{"formula": "Ba₁₃In₁₄OSe₁₂", "sg": "No. 8", "case": "(010) face", "xc": "r²SCAN+rVV10", "surface energy [J/m2]": 0.28}
{"formula": "Ta₃NbGa₂C", "sg": "No. 227", "case": "(211) face", "xc": "DFT (r2SCAN)", "surface energy [J/m2]": 2.37}